DFT results

crystal; case; method; remark; result
fluorinated α-Al2O3(0001), with 15.3 F per nm²; "ligand transfer F* + SiCl4 → Cl* + SiFCl3, which hands Cl to a top Al atom (originally bonded to 3 O and 3 F; already with 2 Cl in place of as many F), 1.37 nm² cell"; rev-vdW-DF2//r2SCAN+rVV10; "not checked against measurements; a surface atom is also pulled from its site"; reaction energy (from the separated reactants to the adsorbed products, before desorption) 1.12 eV
CH3CH2CHC* → CH3CHCHC* + H* on Ir(100); -; RPBE//rev-vdW-DF2; not checked against measurements; reaction energy (each species adsorbed separately) -0.12 eV
a-Si3N4 (NH2 areal density = 4.3 nm⁻², NH areal density = 4.3 nm⁻²); "etch step (*N)SiF3 + HF(g) → *NH + SiF4(g) (HF breaking the last Si-N back bond; once the site has reacted with 2 HF), initial d(Si-F) = 1.58, 1.58, 1.58 Å and d(Si-N) = 1.67 Å at the reacting Si, 1.67 Å bond broken, cell area 1.16 nm²"; RPBE//r2SCAN+rVV10; "not checked against measurements; its edge-sharing tetrahedra may be unusually reactive; one patch of a glass that a learned potential made; one site of one small amorphous model; the surface is metastable, as it has a lower form"; "reaction energy (from the separated reactants to the separated products) -0.52 eV; reaction energy (from the separated reactants to the adsorbed products, before desorption) -0.33 eV; desorption energy of the gaseous product -0.19 eV"
(101) surface of α-cristobalite SiO2 with 4.9 Q³ silanols per nm²; "reaction O-SiHCl2* + O → O-SiCl2* + OH (hydrogen abstraction by a radical; following O-H* + SiHCl3 → O-SiHCl2* + HCl; the grafted Si is bonded to one O of the surface), 1.63 nm² surface cell"; r2SCAN+rVV10; not checked against measurements; reaction energy (from the separated reactants to the separated products, at the best site found) -0.64 eV
amorphous ZnSnO3; reaction Zn-O + H2O → Zn-OH + H-O of one molecule with one Zn-O bond, at one 1.98 Å bond picked for a low product, with the attacked Zn bonded to 5 O, and the leaving O to 2 Zn and 2 Sn at angles of 94°, 102° and 108° to the bond; r2SCAN+rVV10; "this method missed its lab check on reaction energies; a learned potential made the glass; other bonds change too; the search is unsure in glasses with a metal; the attacked bond doesn't fully break"; reaction energy (from the free gas and the empty glass, negative if favourable) -0.42 eV
the reaction NiCl2* → NiCl* + Cl* on Ni-terminated δ-Ni2Si(100) (axes b < a < c) precovered with 22.9 Ni per nm²; 1.05 nm² cell; rev-vdW-DF2; "this method puts whole depositions too far uphill; a bond is so stretched that an adsorbate may be little more than its pieces; an adsorbed state may be short-lived; it may split as it lands"; reaction energy (each species adsorbed separately) -0.18 eV
reaction Ni(iPr-amd)* + H* → Ni* + HiPr-amd* on Ni/Si-terminated NiSi(010) (axes b < a < c); HiPr-amd: N,N'-diisopropylacetamidine, iPr-amd: N,N'-diisopropylacetamidinate; rev-vdW-DF2; this method puts whole depositions too far uphill; reaction energy (each species adsorbed separately) 0.31 eV
reaction Zr(MeCp)* → Zr(cyclo[C(CH2)CHCHCHCH])* + H* on Al-terminated D023-ZrAl3(110); -; rev-vdW-DF2; this method puts whole depositions too far uphill; reaction energy (each species adsorbed separately) 0.27 eV